PBE predicts that TaV2N3 (P-6m2) (on the lattice of TaNb2N3) has an average nearest-neighbour interatomic distance of 2.222 angstrom and an average distance from the V site to its 6 nearest neighbors of 2.211 angstrom.
PBE predicts that SnGe7Si4 (Cm) (-2.25% (010) biaxial strain, out-of-plane dimension fixed) has an average nearest-neighbour interatomic distance of 2.402 angstrom, a d_min(Si–first shell) of 2.331 angstrom and a distance from Si to its farthest first-shell neighbor of 2.524 angstrom.
PBE gives ordered Cd0.6Zn0.4S (R3m) (+2% uniaxial deformation along [11-20], cell otherwise fixed) an average nearest-neighbour interatomic distance of 2.461 angstrom, a d_min(Zn–first shell) of 2.357 angstrom and a distance from Zn to its farthest first-shell neighbor of 2.469 angstrom.
r2SCAN predicts that Ba2BiTaO6 (Amm2) (on the lattice of Pb2BiTaO6) has an average nearest-neighbour interatomic distance of 2.137 angstrom and an average distance from the Ba site to its 3 nearest neighbors of 2.760 angstrom.
PBEsol gives ordered Ga0.8Al0.2N (R3m) ([1-100], [0001] shear strain component = +1.12%) an average nearest-neighbour interatomic distance of 1.927 angstrom, a d_min(Al–first shell) of 1.889 angstrom and a distance from Al to its farthest first-shell neighbor of 1.922 angstrom.
rVV10 predicts that NbTe2 (R3m) (keeping the MoTe2 lattice) has an average nearest-neighbour interatomic distance of 2.821 angstrom and an average distance from the Nb site to its 6 nearest neighbors of 2.822 angstrom.
PBEsol predicts that VMoH (Cm) (keeping the TiMoH lattice) has an average nearest-neighbour interatomic distance of 1.886 angstrom and an average distance from the V site to the atoms in its nearest-neighbour shell of 1.863 angstrom.
PBE gives TiMo6Al (Pm-3) (+3% uniaxial strain along [111], other dimensions held) an average nearest-neighbour interatomic distance of 2.593 angstrom, a d_min(Al–first shell) of 2.807 angstrom and a distance from Al to its farthest first-shell neighbor of 2.847 angstrom.
LDA gives rutile-type WO2 (remark: doubtful) an average nearest-neighbour interatomic distance of 1.958 angstrom.
rev-vdW-DF2 predicts that SnPbO2 (Cmc2_1) (+4.5% (001) biaxial strain, out-of-plane dimension fixed) has an average nearest-neighbour interatomic distance of 2.163 angstrom, a d_min(Pb–first shell) of 2.276 angstrom and a distance from Pb to its farthest first-shell neighbor of 2.609 angstrom.
PBE gives a nanosheet of PdNb2S6 (ε_biax = +3.6% in plane) an average nearest-neighbour interatomic distance of 2.437 angstrom, a thickness between the outermost atoms of 3.529 angstrom, a d_min(Nb–first shell) of 2.513 angstrom and a distance from Nb to its farthest first-shell neighbor of 2.653 angstrom.
PBE predicts that Cd3Be3SSe5 (P3m1) (-4.5% (0001) biaxial strain, out-of-plane dimension fixed) has an average nearest-neighbour interatomic distance of 2.295 angstrom, a d_min(Se–first shell) of 2.169 angstrom and a distance from Se to its farthest first-shell neighbor of 2.580 angstrom.
PBEsol gives HfVTiN3 (P3m1) (keeping the HfZrTiN3 lattice) an average nearest-neighbour interatomic distance of 2.195 angstrom and an average distance from the V site to its 6 nearest neighbors of 2.184 angstrom.
r2SCAN gives AgMg2GaSe4 (Pmn21) (+3.6% biaxial strain in the (010) plane, other dimensions held) an average nearest-neighbour interatomic distance of 2.529 angstrom, a d_min(Mg–first shell) of 2.622 angstrom and a distance from Mg to its farthest first-shell neighbor of 2.656 angstrom.
PBE predicts that GaFeO3 (R32) (+2.4% (11-20) biaxial strain, out-of-plane dimension fixed) (remark: not the ground state) has an average nearest-neighbour interatomic distance of 1.987 angstrom, a d_min(Ga–first shell) of 1.970 angstrom and a distance from Ga to its farthest first-shell neighbor of 2.174 angstrom.
r2SCAN gives Ta3SiC4 (P-43m) (+3% uniaxial deformation along [001], cell otherwise fixed) an average nearest-neighbour interatomic distance of 2.007 angstrom, a d_min(Ta–first shell) of 2.107 angstrom and a distance from Ta to its farthest first-shell neighbor of 2.111 angstrom.